According to r2SCAN, the (010) surface plane of BaGaSnSb3 (barium gallium tin antimonide) (#11) (6.7 Å film) (remark: doubtful: it includes the strain energy of another functional's geometry) has a surface energy per unit area of 0.35 J/m².
According to GAM, the (100) surface plane of Y2Sb (yttrium antimonide) (#129) (11.0 Å film) (remark: doubtful: it includes the strain energy of another functional's geometry) has a surface energy per unit area of 1.03 J/m².
According to PBEsol, the GaInBSb3 (100) surface (#44) (8.3 Å film) has a surface energy per unit area of 0.49 J/m².
According to HSE06, the intermetallic Pd3Au (100) surface (#139) (9.8 Å film) (remark: doubtful: it includes the strain energy of another functional's geometry) has a surface energy per unit area of 1.39 J/m².
According to PET-OMat-S (machine-learned potential), the intermetallic YZn2Ga (10-10) surface (#194) (11.1 Å film) has a surface energy per unit area of 1.10 J/m².
According to PET-OMAD-S (machine-learned potential), the La2AsTe (11-20) surface (#166) (11.0 Å film) has a surface energy per unit area of 0.80 J/m².
At the PBEsol level, the (100) surface of V7Ru (I4/mmm) (6.3 Å film) shows a surface energy per unit area of 2.98 J/m².
According to r2SCAN, the (10-10) surface plane of Cs2CaCdI6 (cesium calcium cadmium iodide) (#164) (7.1 Å film) has a surface energy per unit area of 0.07 J/m².
At the LDA level, the (11-20) surface of BeHgS2 (R3m) (5.6 Å film) (remark: doubtful: it includes the strain energy of another functional's geometry) shows a surface energy per unit area of 0.51 J/m².
At the LDA level, the (100) surface plane of LaNiGe3 (lanthanum nickel germanide) (#107) (4.4 Å film) (remark: doubtful: it includes the strain energy of another functional's geometry) shows a surface energy per unit area of 1.15 J/m².
At the vdW-DF3-opt1 level, the intermetallic Au3Ag2In4 (11-20) surface (#156) (9.0 Å film) (remark: doubtful: it includes the strain energy of another functional's geometry) shows a surface energy per unit area of 0.81 J/m².
According to PBEsol, the (001) surface of CoPd2Ni5 (Immm) (7.5 Å film) has a surface energy per unit area of 2.40 J/m².
At the HSEsol level, the ordered Cs0.2K0.8H (100) surface (#12) (11.7 Å film) (remark: doubtful: it includes the strain energy of another functional's geometry) shows a surface energy per unit area of 0.31 J/m².
According to BEEF-vdW, the intermetallic Ba2Pt3 (110) surface (#64) (9.7 Å film) (remark: doubtful: it includes the strain energy of another functional's geometry) has a surface energy per unit area of 0.83 J/m².
At the LDA level, the Sc6C2Bi3 (101) surface (#139) (4.3 Å film) (remark: doubtful: it includes the strain energy of another functional's geometry) shows a surface energy per unit area of 1.12 J/m².
At the SevenNet-l3i5 (machine-learned potential) level, the (10-10) surface plane of Zr3MnAl3Si2 (zirconium manganese aluminum silicide) (#189) (17.0 Å film) shows a surface energy per unit area of 1.81 J/m².
At the r2SCAN level, the intermetallic IrCo4Ag3 (11-20) surface (#156) (5.3 Å film) shows a surface energy per unit area of 1.62 J/m².
At the PBEsol level, the intermetallic AgCuNiSn (10-10) surface (#166) (6.3 Å film) shows a surface energy per unit area of 1.29 J/m².
At the optB88-vdW level, the intermetallic FeCo4 (0001) surface (#166) (8.0 Å film) (remark: doubtful: it includes the strain energy of another functional's geometry) shows a surface energy per unit area of 2.98 J/m².
At the PBEsol level, the (110) surface of LaPtAs (I41md) (8.9 Å film) shows a surface energy per unit area of 1.06 J/m².
According to BEEF-vdW, the SnSi3C2Ge2 (110) surface (#42) (12.3 Å film) (remark: doubtful: it includes the strain energy of another functional's geometry) has a surface energy per unit area of 0.80 J/m².
At the r2SCAN level, the (110) surface of CsKSiH6 (F-43m) (11.4 Å film) shows a surface energy per unit area of 0.18 J/m².
At the PBEsol level, the (11-20) surface plane of MgYCuP2 (magnesium yttrium copper phosphide) (#156) (4.0 Å film) shows a surface energy per unit area of 1.04 J/m².
According to MACE-MPA-0 (machine-learned potential), the (100) surface plane of YVGe (yttrium vanadium germanide) (#129) (9.6 Å film) has a surface energy per unit area of 1.38 J/m².
At the HISS level, the Sc2Ge2Se5 (010) surface (#8) (10.9 Å film) (remark: doubtful: it includes the strain energy of another functional's geometry) shows a surface energy per unit area of 0.18 J/m².
At the MACE-MPA-0 (machine-learned potential) level, the (010) surface plane of Cs2BeO2 (cesium beryllium oxide) (#12) (11.7 Å film) shows a surface energy per unit area of 0.14 J/m².
According to r2SCAN, the intermetallic Cu6Al (11-20) surface (#166) (3.9 Å film) has a surface energy per unit area of 1.67 J/m².
According to BLYP, the ζ-V4C3 (10-11) surface (12.5 Å film) (remark: doubtful: it includes the strain energy of another functional's geometry) has a surface energy per unit area of 2.88 J/m².
According to HSE06, the (100) surface plane of TaVWSi6 (tantalum vanadium tungsten silicide) (#42) (9.1 Å film) (remark: doubtful: it includes the strain energy of another functional's geometry) has a surface energy per unit area of 2.37 J/m².
At the PET-OMat-S (machine-learned potential) level, the (100) surface of In4GaAs2Sb3 (Imm2) (4.4 Å film) shows a surface energy per unit area of 0.32 J/m².
At the r2SCAN+SOC level, the (110) surface of SrPtIn4 (Cmcm) (13.2 Å film) (remark: doubtful: it includes the strain energy of another functional's geometry) shows a surface energy per unit area of 0.83 J/m².
At the HSE12s level, the (100) surface of NiPS (Pca21) (10.9 Å film) (remark: doubtful: it includes the strain energy of another functional's geometry) shows a surface energy per unit area of 0.13 J/m².